Simulation summary

Compound & Symmetry & Case & Functional & Remark & ²⁹Si isotropic hyperfine coupling constant [MHz] & Anisotropic ²⁹Si hyperfine constant b (A∥ = a + 2b) [MHz] \\
\hline
diamond cubic silicon & Fd$\bar{3}$m & Be$_{\mathrm{Si}}$ center, charge -1, spin 1/2, about C3v symmetry, nucleus: Si with 4 Si at 2.36 to 2.37 Å, 3.93 Å from the atom with the most spin, mean of 3 alike & DD-PBE0 on HSE06 geometries & probably depends on the cell's size; the isotropic part lacks core polarization & -6.08 & -3.77 \\
4H-silicon carbide & P6$_3$mc & Si$_{\mathrm{C}}$ center, 4H polytype, charge +1, spin 1/2, on the quasi-cubic site of C, about C1 symmetry, nucleus: Si with 4 C at 1.88 to 1.91 Å, 4.8 Å from the atom with the most spin & PBEsol on HSE06 geometries & rough, as it's sensitive to the k-mesh; the isotropic part lacks core polarization & 3.86 & -3.56 \\
beta-silicon nitride & P6$_3$/m & Fe$_{\mathrm{Si}}$ center, charge -2, spin 2, about Cs symmetry, nucleus: Si with 4 N at 1.65 to 1.75 Å, 3.08 Å from the atom with the most spin & PBEsol on HSE06 geometries & the isotropic part lacks core polarization & -1.97 & -0.35 \\
α-quartz silica & P3$_2$21 & V$_{\mathrm{O}}$ center, charge +1, spin 1/2, about C1 symmetry, nucleus: Si with 4 O at 1.58 to 1.82 Å, part of the defect, 4.45 Å from the atom with the most spin & PBEsol on HSE06 geometries & this charge is never the stable one; the isotropic part lacks core polarization & -0.21 & -0.28 \\